compound	case	functional	remark	result
amorphous oxide of In and Ga in the atomic ratio 1:2	Ga atom (bonded to 4 O; 3.72 Å from the defect) at interstitial H (charge +1; as a hydroxyl; nearest metals Ga at 2.6 Å, Ga at 2.6 Å, Ga at 2.7 Å, Ga at 3.1 Å and In at 3.3 Å)	HSE06 on r2SCAN geometries	such values missed their lab check; a learned potential made the glass; includes a lasting rearrangement of the glass; the sign means little, as η is near 1	quadrupole coupling C_Q of ⁷¹Ga -25.3 MHz
amorphous In-Ga-Zn oxide (In:Ga:Zn = 2:3:1)	Ga atom (bonded to 5 O; 3.81 Å from the defect) at an O vacancy holding one H (charge +1; as H on metal; the missing O was bonded to 1 In and 2 Ga; nearest metals Ga at 1.8 Å, In at 2.2 Å, Ga at 2.5 Å, Ga at 3.4 Å and Ga at 3.8 Å)	r2SCAN meta-GGA	such values missed their lab check; a learned potential made the glass	quadrupole coupling C_Q of ⁷¹Ga 22.8 MHz; field-gradient asymmetry η 0.21
amorphous oxide of In and Ga in the atomic ratio 1:5	Ga atom (bonded to 5 O; 3.44 Å from the defect) at interstitial H (charge -1; as H on metal; nearest metals Ga at 1.6 Å, In at 2.0 Å, In at 3.3 Å, Ga at 3.4 Å and Ga at 3.5 Å)	LAK on r2SCAN geometries	such values missed their lab check; a learned potential made the glass; usually not the lowest form at this charge	quadrupole coupling C_Q of ⁷¹Ga 14.6 MHz
amorphous form of Ga2O3	Ga atom (neighbours O at 1.80, 1.84, 1.85 and 1.94 Å; nearest metal Ga at 2.96 Å; 2.4 Å from the defect) at interstitial H (charge +1; as a hydroxyl; nearest metals Ga at 2.3 Å, Ga at 2.4 Å, Ga at 2.4 Å, Ga at 2.5 Å and Ga at 2.9 Å)	LAK on r2SCAN geometries	such values missed their lab check; a learned potential made the glass	quadrupole coupling C_Q of ⁷¹Ga 29.9 MHz; field-gradient asymmetry η 0.38
non-crystalline In–Ga–Zn oxide with [In]:[Ga]:[Zn] = 1:4:1	Ga atom (bonded to 5 O; 2.41 Å from the defect) at interstitial H (charge -1; as a hydroxyl; nearest metals Ga at 2.4 Å, Ga at 2.6 Å, Zn at 2.7 Å, Ga at 2.8 Å and In at 3.0 Å)	HSE06 on r2SCAN geometries	such values missed their lab check; a learned potential made the glass; it may ionize in a larger cell; metals trap two of the electrons, and in HSE06 such forms are almost never as stable as charge +1	quadrupole coupling C_Q of ⁷¹Ga -13.8 MHz
amorphous oxide of Ga and Zn in the atomic ratio 2:1	Ga atom (bonded to 5 O at 1.87 to 1.95 Å), defect-free, quenched sample 5	HSE06 on r2SCAN geometries	such values missed their lab check; a learned potential made the glass; the sign means little, as η is near 1	quadrupole coupling C_Q of ⁷¹Ga -11.9 MHz
amorphous oxide of Ga and Zn in the atomic ratio 1:1	Ga atom (bonded to 5 O; 3.83 Å from the defect) at an O vacancy holding one H (charge -1; as H on metal; the missing O was bonded to 1 Ga and 3 Zn; nearest metals Zn at 1.7 Å, Ga at 1.7 Å, Zn at 1.8 Å, Zn at 2.1 Å and Zn at 3.7 Å)	LAK on r2SCAN geometries	such values missed their lab check; a learned potential made the glass; it may ionize in a larger cell; metals trap two of the electrons	quadrupole coupling C_Q of ⁷¹Ga 17.7 MHz
amorphous oxide of Ga and Zn in the atomic ratio 5:1	Ga atom (bonded to 4 O at 1.80 to 1.87 Å), defect-free, quenched sample 6	HSE06 on r2SCAN geometries	such values missed their lab check; a learned potential made the glass	quadrupole coupling C_Q of ⁷¹Ga -16.3 MHz
amorphous oxide of In and Ga in the atomic ratio 2:1	Ga atom (neighbours O at 1.80, 1.86, 1.88 and 1.89 Å; nearest metal In at 2.98 Å; 2.52 Å from the defect) at an O vacancy (charge +2; the missing O was bonded to 3 Ga; nearest metals Ga at 2.2 Å, Ga at 2.5 Å, Ga at 2.6 Å, Ga at 2.8 Å and Ga at 3.1 Å)	HSE06 on r2SCAN geometries	such values missed their lab check; a learned potential made the glass; the structure isn't a minimum in HSE06	quadrupole coupling C_Q of ⁷¹Ga 23.6 MHz; field-gradient asymmetry η 0.66
non-crystalline In–Ga–Zn oxide with [In]:[Ga]:[Zn] = 1:2:1	Ga atom (bonded to 4 O; 3.89 Å from the defect) at an O vacancy (charge +2; the missing O was bonded to 1 In, 1 Ga and 2 Zn; nearest metals Ga at 2.5 Å, In at 2.6 Å, Zn at 2.6 Å, Zn at 3.4 Å and Ga at 3.5 Å)	HSE06 on r2SCAN geometries	such values missed their lab check; a learned potential made the glass	quadrupole coupling C_Q of ⁷¹Ga -19.1 MHz